Calculated properties

A surface Hf atom (bonded to 6 O, and to N of the adsorbate; 3.0 Å below the adsorbate-free surface's top heavy atom) beside the adsorbed product of the step O-H* + ZrCp(NMe2)3 → O-Zr(C5H5)(NMe2)2* + HNMe2 on amorphous HfO2 with 6.7 OH per nm² (coverage 0.84 per nm²) was studied in PBEsol ΔSCF on r²SCAN+rVV10 geometries (remark: its lab check passed, but had no case like this; one small patch, and a learned potential made the glass; the product may have lower forms; less sure for a transition metal in a compound), where its Hf 4f7/2 binding energy shift relative to the substrate peak equals 0.34 eV.
Within DD-RSH-CAM, Ta at an interstitial site in rhombohedral LAO (R-3c, rhombohedral) (remark: a lower state may be missing; spin-orbit coupling matters here, and is left out; less sure for a partly filled d or f shell; r2SCAN misplaces the host's 4f levels; the host's gap may be too wide; this method missed its lab check) is found to have an E(+2/+1) - E_VBM of 4.66 eV and an E_CBM - E(+2/+1) of 1.75 eV.
Within r²SCAN-D4//ωB97X-D3(BJ), the reactant-side complex (gas-phase protolysis, RuO(NH2)2F2 + NH3 → RuO(NH2)3F + HF) (singlet) (remark: not checked against measurements) is found to have a relative enthalpy ΔH at 298 K (isolated reactants taken as zero) of -25.4 kJ/mol.
Within DFT (PBEsol), the band of the antisymmetric C-H stretch of CH3 bonded to C (4 modes per cell) at the reacting site after the step O-SiMe3* + AlMe2(OiPr) → O-AlMe(OiPr)* + SiMe4 (earlier: SiMe3(NMe2) binds at O-H and loses NMe2 as HNMe2) on α-cristobalite SiO2(101) with 4.9 single silanols per nm² (1.6 nm² cell) (remark: the product may have lower forms) is found to have a d_avg of the bonds involved in the stretching mode of 1.103 Å.
The etch step CH3Cl(g) → CH3 (on 1 Ge) + Cl (on 1 Ge) (CH3Cl breaking its C-Cl bond) on bare Ge(111), with adatoms and rest atoms (2×2) (1.66 nm² cell) was studied in r²SCAN+rVV10 (remark: its k-points omit Γ, so the gap may be too wide), where its slab HOMO energy vs. vacuum before the reaction step equals -4.79 eV and its E_LUMO (slab, before reaction, vs. vacuum) equals -4.20 eV.
A C atom (in CHO; bonded to H and O, and to O of the surface) of reacted HCOOH (split into OH (on Zn) and CHO (on O and Zn)) on hydroxyl-terminated wurtzite ZnO(0001) with bridging OH at a surface density of 5.6 nm⁻² (coverage 0.92 per nm²) was studied in PBEsol ΔSCF on r²SCAN+rVV10 geometries (remark: the slab has an unscreened polarization field; the slab's own field lowers the top's lines by roughly 0.2 eV against the substrate's; other products may be lower; less sure, as electrons probably drifted into a level that the hole pulls down), where its binding energy Eb of the carbon 1s level with respect to the vacuum level of the surface without adsorbates (calibrated to one measured line) equals 291.76 eV.
A Zn atom (bonded to 4 O; 3.27 Å from the defect) at interstitial H (charge -1; as a hydroxyl; nearest metals Ga at 2.4 Å, Ga at 2.4 Å, In at 3.0 Å, In at 3.0 Å and Zn at 3.3 Å) in a-In–Ga–Zn–O with cation ratio In:Ga:Zn = 3:1:1 was studied in LAK on r²SCAN geometries (remark: such values missed their lab check; a learned potential made the glass; metals trap two of the electrons, and in HSE06 such forms are almost never as stable as charge +1; includes a lasting rearrangement of the glass), where its ⁶⁷Zn NMR quadrupolar coupling parameter C_Q equals -8.1 MHz.
A C atom (in C2H6Si; bonded to 3 H and Si) of reacted SiMe3Cl (split into C2H6Si (on Ta), CH3 (on Ta) and Cl (on Ta)) on bare θ-TaN(0001), ending in Ta (coverage 1.12 per nm²) was studied in RPBE ΔSCF on r²SCAN+rVV10 geometries (remark: not checked against measurements; the surface is metastable, as it has a lower form; other products may be lower), where its BE(C 1s) + Φ(adsorbate-free surface) − BE(C 1s, C bonded to 3 H and Si in SiMe3Cl gas) equals -1.06 eV.